- MgPd$_6$Sb (Fm$\bar{3}$m), (111) face, slab: large: BEEF-vdW, on RPBE's structures energy of adsorption E$_{ad}$ of carbon at the BEEF-vdW level 2.52 eV, BEEF-vdW-computed energy of adsorption for CH$_3$ 0.81 eV, ΔΔE_ads(C − CH$_3$) from DFT with BEEF-vdW 1.72 eV
- SmZn2Ga2 (I4/mmm), (001) surface: BEEF-vdW, on RPBE's structures energy of adsorption E$_{ad}$ of carbon at the BEEF-vdW level 2.66 eV